{"compound": "CaMgZn2Al2", "space_group": "P-3m1", "system": "on the lattice of BaMgZn2Al2", "method": "r²SCAN", "ρ0 × λ (∥ c) [10⁻¹⁶ Ω m²]": 15.55}
{"compound": "H₂Ba₂SOI₂", "space_group": "Cm", "method": "r²SCAN", "remark": "doubtful", "harmonic average of the effective mass of holes over crystal directions [m₀]": 3.443}
{"compound": "A-type Y2O3", "space_group": "P-3m1", "system": "+2.25% uniaxial strain along [1-100], other dimensions held", "method": "r²SCAN", "theoretical minimum direct band gap [eV]": 5.006, "expt.": "unstrained Y2O3 (Ia-3): band gap = 5.6 eV (approximate)"}
{"compound": "AuBO₂", "space_group": "Cc", "system": "lattice fixed to that of AgBO₂", "method": "GGA-PBEsol", "lowest zone-centre optic mode frequency (negative when imaginary) [1/cm]": 76.14}
{"compound": "Y₂InP", "space_group": "R-3m", "method": "LAK", "formation energy [eV per atom]": -1.13}
{"compound": "Cs₃Ag₂AuCl₆", "space_group": "C2/m", "method": "HSE06", "bulk modulus [GPa]": 8}
{"compound": "K₂Ca₂PAs", "space_group": "P4mm", "method": "GGA-PBEsol", "Debye temperature from elastic constants [K]": 232.5}
{"compound": "In₂AlGaPAs₃", "space_group": "Cm", "method": "HSE06", "formation energy [eV per atom]": -0.44}
{"compound": "AgMgBi", "space_group": "F-43m", "system": "external pressure of 3 GPa", "method": "r²SCAN", "lattice parameter along the a axis [Å]": 6.573, "ρ [g/cc]": 7.981, "avg. NN distance rNN [Å]": 2.846, "mean distance between the silver site and the 8 closest atoms [Å]": 2.846}
{"compound": "Zn₄SSe₂Te", "space_group": "Pmm2", "method": "r²SCAN", "ρ [g/cc]": 5.164, "avg. NN distance rNN [Å]": 2.448, "lattice parameter along the a axis [Å]": 4.048, "unit-cell parameter b [Å]": 4.049, "unit cell dimension c [Å]": 11.36, "mean distance between the zinc site and the 4 closest atoms [Å]": 2.475}
{"compound": "Ta₃CN₂", "space_group": "Amm2", "method": "r²SCAN", "density of states N(E) averaged over approximately EF ± 0.2 eV [states/eV per atom]": 0.208, "ħω_p (directional average) [eV]": 3.743, "direction-averaged ρλ [10⁻¹⁶ Ω m²]": 20.14}
{"compound": "Ga₄PAsSb₂", "space_group": "P3m1", "method": "PET-OMat-S (machine-learned potential)", "second-order elastic constant C44 [GPa]": 27.26, "ν_VRH": 0.254, "Vickers hardness (empirical model) [GPa]": 4.649, "polycrystalline longitudinal sound velocity [km s⁻¹]": 4.323, "aggregate shear-wave velocity VS [km s⁻¹]": 2.483, "Debye temperature from elastic constants [K]": 276.7}